Within PBEsol, a neutral gold-on-indium antisite in InAuY (P31m, no. 157) (27-site supercell) is found to have an electronic DOS in a window of about ±0.4 eV centered on the Fermi energy of 0.484 states/eV per atom.

Rh substituting for Ag in L12 Pt3Ag (Pm-3m) (1 in 8) was studied in HSE06, where its substitution energy E_sub equals -0.14 eV.

Within OFR2, a neutral vacant zirconium site (next to 11 Zr) in Zr11Y (P6/mmm, no. 191) (36-site supercell) is found to have an electronic DOS in a window of about ±0.4 eV centered on the Fermi energy of 1.276 states/eV per atom.

The (110) surface of La2Ti2O7 (C2/m) (11.6 Å film) was studied in MACE-MPA-0 (machine-learned potential), where its γ_surf equals 0.79 J m⁻².

Within r2SCAN+D3(BJ)+SOC, a neutral Zr interstitial in SrZr2Pt2 (I4/mmm) (25-atom cell, from the pure elements) (remark: doubtful: it includes the strain energy of another functional's geometry) is found to have a defect formation energy of 2.41 eV.

Within HSE06, the Sn6CuAu3Pd2 (10-10) surface (P-3m1, no. 164) (10.9 Å thick) is found to have an electronic DOS in a window of about ±0.2 eV centered on the Fermi energy of 0.412 states/eV per atom.

A neutral C vacancy (site 1 of 2) in V8GaC4 (P-1) (26-atom cell, from the pure elements) was studied in PBEsol, where its defect formation energy equals 2.50 eV.

Within DD-r2SCANH, chlorine at the selenium position (site 2 of 3) in ordered Hf0.5Zr0.5S0.5Se1.5 (P2/m, no. 10) (substitution level 1/12) (remark: doubtful) is found to have a total spin moment per cell of 0.250 μB and a maximum spin magnetic moment on a single atom of 0.064 μB.

Within HSE06, the ordered InGaS2.5Se0.5 (100) surface (C2, no. 5) (9.3 Å thick) (remark: doubtful: the cells may differ in a second way, such as a distortion that only some of them made, so their differences needn't come from the stated change) is found to have a VBM depth below vacuum of 6.87 eV.

Sc2C3N6 (R32, no. 155) was studied in r2SCAN, where its ΔE_f equals -0.87 eV per atom.

Within HSE12, Ge substituting for Al (site 2 of 2) in Al2B3As3Sb2 (C2) (1 in 10) is found to have an electronic DOS in a window of about ±0.4 eV centered on the Fermi energy of 0.166 states/eV per atom.

Within MS-PBEl, a neutral vacant tin site in SnPtRh2 (P4/mmm, no. 123) (vs. pure elements, 32 atoms/cell) (remark: doubtful: it includes the strain energy of another functional's geometry) is found to have a defect formation energy of 4.11 eV.

the VP4 (001) surface (C2/c, no. 15) (5.4 Å thick) was studied in r2SCAN+rVV10, where its electronic DOS in a window of about ±0.2 eV centered on the Fermi energy equals 0.396 states/eV per atom.

Hafnium at the antimony position in famatinite (Cu3SbS4) (substitution level 1/4) was studied in MACE-MPA-0 (machine-learned potential), where its substitution energy E_sub equals -3.68 eV.

Al2Sc6PO11 (P1, no. 1) (dopants far apart) was studied in HSEsol (remark: doubtful: it includes the strain energy of another functional's geometry), where its defect pairing energy (negative when pairing is favourable) equals 0.018 eV.

Within r2SCAN, indium at the calcium position (site 3 of 3) in breyite (CaSiO3) (P-1, no. 2) (substitution level 1/6) is found to have a total spin moment per cell of 1 μB.

CoHfSi3 (Cmmm, no. 65) was studied in PET-OMat-S (machine-learned potential) (remark: without LO-TO splitting), where its highest Γ-point phonon frequency equals 517 cm^-1.

Within LDA, Ti substituting for Mg in AlB2-type MgB2 (P6/mmm) (1 in 8) is found to have an electronic DOS in a window of about ±0.4 eV centered on the Fermi energy of 0.253 states/eV per atom.

Within PBEsol, iron at the chromium position in GaCo2Cr Heusler alloy (substitution level 1/8) is found to have an a of 5.642 angstrom, a ⟨d⟩ from the doped site to its 8 NNs of 2.441 angstrom and a relative change in volume per atom of -0.047 %.

Within HSE06, the (10-10) surface of Ca6AuSb2 (P-62m) (14.2 Å film) is found to have a calculated energy band gap of 0.00 eV.

Chromium at the calcium position in titanite-type CaGe2O5 (C2/c, no. 15) (substitution level 1/4) was studied in r2SCAN, where its total spin moment per cell equals 4 μB and its maximum spin magnetic moment on a single atom equals 3.311 μB.

the Al2NiTi (11-20) surface (P3m1, no. 156) (5.6 Å thick) was studied in BEEF-vdW, where its WF equals 3.93 eV.

Tl3WO3F3 (R3) was studied in PBEsol, where its calculated energy band gap equals 3.24 eV.

A 2D sheet of ZrHf2S4Se2 (Cm, no. 8) (1-layer slab) was studied in HSE06+D3 (remark: doubtful), where its conduction-band effective mass equals 0.41 m₀.